We ran r²SCAN on r²SCAN+rVV10 geometries on a surface Si atom (bonded to Cl and 2 Si, and to C of the adsorbate; 1.7 Å below the adsorbate-free surface's top heavy atom) beside reacted acetone (inserted into a surface Si-Si bond) on chlorine-passivated Si(100)-2×1 surface with a single Cl on every dimer atom (adsorbed at an areal density of 0.85/nm²) (remark: other products may be lower) and found that its net Bader charge of the silicon atom in the ground state is 1.31 e and its Bader charge on Si in the core-hole state, including the charge of the hole is 0.19 e.
We ran r²SCAN on r²SCAN+rVV10 geometries on a Si atom (in C3H7ClSi; bonded to C and Cl, and to O of the surface) of the adsorbed product of the step O-Si(nPr)Cl2* + H → O-Si(nPr)Cl* + HCl (earlier: Si(nPr)Cl3 binds at O-H and loses Cl as HCl) on (101) face of alpha-cristobalite SiO2 carrying 4.9 hydroxyls per square nanometre as single silanols (adsorbed at an areal density of 0.61/nm²) (remark: the product may have lower forms) and found that its net Bader charge of the silicon atom in the ground state is 2.19 e, its Bader charge on Si in the core-hole state, including the charge of the hole is 1.87 e, its spin magnetic moment localised on the silicon site in the ground state (GS) is 0.29 μB, its μ_spin(Si) with the core hole is 0.33 μB and its number of electrons gained by the adsorbate on core-hole formation from Bader analysis, which overestimates the charge transfer is 0.28.
When an As substitutional on N in beta-Si3N4 (N site (3 × Si, 1.73–1.74 Å), q = 0) is calculated with DFT (r2SCAN), the q_Bader(Si) averaged over 2 atoms 3.4 Å from the defect center is 3.08 e, the Bader charge on a single N atom at 4.0 Å from the defect centre is -2.31 e, the q_Bader(Si) averaged over 2 atoms 4.2 Å from the defect center is 3.09 e and the Bader charge on a single N atom at 4.8 Å from the defect centre is -2.31 e.